First-principles data

With harmonic transition-state theory on RPBE//rev-vdW-DF2, we obtain for the reaction H2* → 2 H* on Cl-precovered (7.7 nm⁻²), Al/Co-terminated CoAl(110) (0.91 nm² cell) (remark: it may split as it lands; the program warned about an electronic state) a log10 of the forward rate constant in s⁻¹ (200 °C) of -4.4, a log10 of the forward rate constant in s⁻¹ (300 °C) of -2.0 and a log10 of the forward rate constant in s⁻¹ (400 °C) of -0.3.
Calculations on HI* + Cl* → HCl* + I* on Ru(0001) (5.9 Cl/nm² precoverage) (1.02 nm² cell) with harmonic transition-state theory on RPBE//rev-vdW-DF2 (remark: the barrier may be too low, as DFT didn't follow the whole path; DFT didn't follow the whole path) yield a log10 of the forward rate constant in s⁻¹ (200 °C, per site at unit coverages) of 4.2, a log10 of the forward rate constant in s⁻¹ (300 °C, per site at unit coverages) of 5.6, a log10 of the forward rate constant in s⁻¹ (400 °C, per site at unit coverages) of 6.6 and a log10 of the backward rate constant in s⁻¹ (300 °C, per site at unit coverages) of 1.5.
With harmonic transition-state theory on RPBE//rev-vdW-DF2, we obtain for the reaction SiH3CH3* → CH3* + SiH3* on Si-terminated Mo3Si(110) precovered with 8.9 Si per nm² (1.35 nm² cell) (remark: the surface itself rearranges; the reactant is unbound in this method, so this means little) a log10 of the forward rate constant in s⁻¹ (200 °C) of -7.0, a log10 of the forward rate constant in s⁻¹ (300 °C) of -4.1 and a log10 of the forward rate constant in s⁻¹ (400 °C) of -2.0.
Calculations on Al(CH3CH(CH2)CH3)3F* → Al(CH3CH(CH2)CH3)2F* + CH3CH(CH2)CH3* on the Al/Ru-terminated RuAl(110) surface with harmonic transition-state theory on r2SCAN+rVV10//rev-vdW-DF2 (remark: the same calculation in rev-vdW-DF2 missed its lab check on barriers; the slab's lower magnetic state isn't used) yield a log10 of the forward rate constant in s⁻¹ (200 °C) of 10.0, a log10 of the forward rate constant in s⁻¹ (300 °C) of 10.6, a log10 of the forward rate constant in s⁻¹ (400 °C) of 11.1 and a log10 of the backward rate constant in s⁻¹ (300 °C, per site at unit coverages) of -1.8.
Calculations on SiH3CH3* → CH3* + SiH3* on silicon-terminated C54-TiSi2(111) with 8.8 preadsorbed Br/nm² (1.36 nm² cell) with harmonic transition-state theory on optB88-vdW//rev-vdW-DF2 (remark: the same calculation in rev-vdW-DF2 missed its lab check on clean surfaces' barriers; the surface itself rearranges; an adsorbed state may be short-lived; the layer has a lower arrangement that the search missed; the search may have missed a lower arrangement of the layer; may include a further rebuilding of the surface; the layer is metastable; only an estimate, as no saddle converged) yield a log10 of the forward rate constant in s⁻¹ (200 °C) of -15.9, a log10 of the forward rate constant in s⁻¹ (300 °C) of -11.5 and a log10 of the forward rate constant in s⁻¹ (400 °C) of -8.5.
With harmonic transition-state theory on rev-vdW-DF2, we obtain for the reaction HfCp2NCl* + H* → HfCp2N* + HCl* on Hf/N-terminated HfN(100) (remark: this method missed its lab check on barriers; a much lower path may exist; only an estimate, as no saddle converged; a reactant or product has no intact minimum) a log10 of the forward rate constant in s⁻¹ (200 °C, per site at unit coverages) of -22.6, a log10 of the forward rate constant in s⁻¹ (300 °C, per site at unit coverages) of -16.3 and a log10 of the forward rate constant in s⁻¹ (400 °C, per site at unit coverages) of -11.8.
With harmonic transition-state theory on r2SCAN+rVV10//rev-vdW-DF2, we obtain for the reaction RhCl(CO)2* → Rh(CO)2* + Cl* on Rh(111) precovered with 5.0 C2H5 per nm² (1.01 nm² cell) (remark: the same calculation in rev-vdW-DF2 missed its lab check on clean surfaces' barriers; the layer rearranges into a higher form than its reference, and a lower one may exist; the slab's lower magnetic state isn't used; may be too fast, as any rise to the separated fragments isn't counted) a log10 of the forward rate constant in s⁻¹ (200 °C) of 11.5, a log10 of the forward rate constant in s⁻¹ (300 °C) of 11.8 and a log10 of the forward rate constant in s⁻¹ (400 °C) of 12.0.
Calculations on the decomposition of MoF6* to MoF5* + F* over silicon-terminated tetragonal MoSi2(112) with preadsorbed molybdenum (19.4 atoms/nm²) (1.24 nm² cell) with harmonic transition-state theory on rev-vdW-DF2 (remark: this method missed its lab check on clean surfaces' barriers; an adsorbed state may be short-lived; may be too fast, as any rise to the separated fragments isn't counted; further bonds break past the saddle) yield a log10 of the forward rate constant in s⁻¹ (200 °C) of 12.5, a log10 of the forward rate constant in s⁻¹ (300 °C) of 12.6 and a log10 of the forward rate constant in s⁻¹ (400 °C) of 12.7.
Calculations on the reaction CuCl* + Si(CH3)3* → Cu* + SiCl(CH3)3* on Cu(111) with harmonic transition-state theory on optB88-vdW//rev-vdW-DF2 (remark: the same calculation in rev-vdW-DF2 missed its lab check on barriers; the path's real top is probably higher; only an estimate, as no saddle converged) yield a log10 of the forward rate constant in s⁻¹ (200 °C, per site at unit coverages) of -5.8, a log10 of the forward rate constant in s⁻¹ (300 °C, per site at unit coverages) of -2.7, a log10 of the forward rate constant in s⁻¹ (400 °C, per site at unit coverages) of -0.6 and a log10 of the backward rate constant in s⁻¹ (300 °C, per site at unit coverages) of -2.0.
With harmonic transition-state theory on r2SCAN+rVV10//rev-vdW-DF2, we obtain for the reaction ScI3* + Si* → ScI2* + SiI* on Sc/Si-terminated ScSi(010) (axes c < a < b) (remark: the same calculation in rev-vdW-DF2 missed its lab check on barriers; no saddle, and the path may rise further) a log10 of the forward rate constant in s⁻¹ (200 °C, per site at unit coverages) of -6.8, a log10 of the forward rate constant in s⁻¹ (300 °C, per site at unit coverages) of -3.5, a log10 of the forward rate constant in s⁻¹ (400 °C, per site at unit coverages) of -1.1 and a log10 of the backward rate constant in s⁻¹ (300 °C, per site at unit coverages) of 9.4.
With harmonic transition-state theory on r2SCAN+rVV10//rev-vdW-DF2, we obtain for the reaction SiI3N(C(CH3)(NCH(CH3)2))(CH(CH3)2)* → SiI2N(C(CH3)(NCH(CH3)2))(CH(CH3)2)* + I* on Co/Si-terminated CoSi2(110) (remark: the same calculation in rev-vdW-DF2 missed its lab check on barriers; a lower, chelated state may have been missed; further bonds break past the saddle) a log10 of the forward rate constant in s⁻¹ (200 °C) of 9.7, a log10 of the forward rate constant in s⁻¹ (300 °C) of 10.4 and a log10 of the forward rate constant in s⁻¹ (400 °C) of 10.8.
With harmonic transition-state theory on optB88-vdW//rev-vdW-DF2, we obtain for the reaction H2* → 2 H* on Al-terminated θ-CuAl2(001) precovered with 4.8 N(CH3)2 per nm² (1.46 nm² cell) (remark: the same calculation in rev-vdW-DF2 missed its lab check on clean surfaces' barriers; the surface itself rearranges; the search may have missed a lower arrangement of the layer) a log10 of the forward rate constant in s⁻¹ (200 °C) of 0.7, a log10 of the forward rate constant in s⁻¹ (300 °C) of 2.3, a log10 of the forward rate constant in s⁻¹ (400 °C) of 3.4, a log10 of the backward rate constant in s⁻¹ (300 °C, per site at unit coverages) of 4.4 and a log10 of the reaction probability per collision from the gas (300 °C, if the layer doesn't block it) of -9.5.
Calculations on the reaction NiCl2* + SiCl3* → NiCl* + SiCl4* on Ni/Si-terminated NiSi(010) (axes b < a < c) with harmonic transition-state theory on optB88-vdW//rev-vdW-DF2 (remark: the same calculation in rev-vdW-DF2 missed its lab check on barriers) yield a log10 of the forward rate constant in s⁻¹ (200 °C, per site at unit coverages) of 6.1, a log10 of the forward rate constant in s⁻¹ (300 °C, per site at unit coverages) of 7.4, a log10 of the forward rate constant in s⁻¹ (400 °C, per site at unit coverages) of 8.3 and a log10 of the backward rate constant in s⁻¹ (300 °C, per site at unit coverages) of 13.1.
Calculations on H2* → 2 H* on I-precovered Ir(111) (5.8 I/nm²) (1.03 nm² cell) with harmonic transition-state theory on RPBE//rev-vdW-DF2 (remark: an adsorbed state may be short-lived; only a state on top of the layer, and a chemisorbed one may have been missed; no saddle, as the path falls straight to the products) yield a log10 of the forward rate constant in s⁻¹ (200 °C) of 9.5, a log10 of the forward rate constant in s⁻¹ (300 °C) of 9.7 and a log10 of the forward rate constant in s⁻¹ (400 °C) of 9.8.
With harmonic transition-state theory on RPBE//rev-vdW-DF2, we obtain for SiH2Br2* dissociation to SiH2Br* + Br* at the (111) surface of molybdenum (remark: it probably has a faster way to split; the saddle is mainly another motion than the bond's breaking; further bonds break past the saddle) a log10 of the forward rate constant in s⁻¹ (200 °C) of 12.3, a log10 of the forward rate constant in s⁻¹ (300 °C) of 12.4, a log10 of the forward rate constant in s⁻¹ (400 °C) of 12.4, a log10 of the backward rate constant in s⁻¹ (300 °C, per site at unit coverages) of -12.4 and a log10 of the reaction probability per collision from the gas (300 °C) of -4.6.
With harmonic transition-state theory on r2SCAN+rVV10//rev-vdW-DF2, we obtain for CH3NCH2_ads → CH3NCH_ads + H_ads on silicon-terminated Mo5Si3(110) (remark: the same calculation in rev-vdW-DF2 missed its lab check on barriers; the barrier may be too low, as DFT didn't follow the whole path) a log10 of the forward rate constant in s⁻¹ (200 °C) of 2.4, a log10 of the forward rate constant in s⁻¹ (300 °C) of 4.5, a log10 of the forward rate constant in s⁻¹ (400 °C) of 6.0, a log10 of the backward rate constant in s⁻¹ (300 °C, per site at unit coverages) of 4.4 and a log10 of the reaction probability per collision from the gas (300 °C) of 0.0.